First-principles data

crystal; theory; remark; bond dissociation energy (BDE) at 0 K [eV]
the gas-phase dissociation SeBr3 → SeBr2 + Br; ωB97M-V//ωB97X-D3(BJ); not checked against measurements; 0.54
gas-phase dissociation AlMe(NHMe) → Al(NHMe) + CH3; CCSD(T)//ωB97X-D3(BJ); not checked against measurements; 1.65
gas-phase dissociation GeH2(iBu) → GeH(iBu) + H; ωB97M-V//ωB97X-D3(BJ); not checked against measurements; 2.31
gas-phase dissociation InMe(NEt2) → InMe + NEt2; PBE0-D3(BJ)//ωB97X-D3(BJ); not checked against measurements; 1.01
the gas-phase dissociation Nb(O)Me3 → NbMe3 + O; ωB97M-V//ωB97X-D3(BJ); not checked against measurements; 7.95
CoCl + Br channel of gas-phase CoClBr dissociation; PBE0-D3(BJ)//ωB97X-D3(BJ); not checked against measurements; 3.70
RuO + H channel of gas-phase Ru(O)H dissociation; CCSD(T)//ωB97X-D3(BJ); "not checked against measurements; some of this molecule's thresholds have a large triples correction"; 2.78
the gas-phase dissociation MnOCl → MnO + Cl; B2GP-PLYP-D3(BJ)//ωB97X-D3(BJ); not checked against measurements; 3.96